Computed values

Within r²SCAN, S at the (11-22)[1-100] symmetric tilt grain boundary in hcp Ru (1.06 solute atoms per nm²) (remark: this method missed its lab check) is found to have a segregation energy at the most favorable segregation site, referenced to the lowest-energy bulk Ru site (negative means segregation is favorable) of -0.89 eV.